Simulation summary

| Formula | Case | Method | Remark | Result |
|---|---|---|---|---|
| CsCl-type RuAl(110) / about 5 Å of melt-quenched TaN / CsCl-type RuAl(110) junction | the lowest in energy of 3 small samples, listed from the bottom up, close-packed rows parallel | LAK + Landauer transport | the same calculation in r2SCAN missed its lab check on sharp joins of pure metals; a learned potential made the glass; the film has reacted with the leads | specific resistance 4.23 fΩ m²; mean electron reflection probability 85.2 %; Landauer conductance per area 0.2013 ×10¹⁵ S/m² |
| SiCl3N(CH3)2 adsorbed on Si-terminated hexagonal MoSi2(10-11) | - | rev-vdW-DF2 | - | zero-point energy change on adsorption 0.02 eV; net Bader charge on the adsorbate -0.02 e; work function change on adsorption (one adsorbate per 1.07 nm²) -0.17 eV; highest harmonic wavenumber of the adsorbate 3028 cm-1 |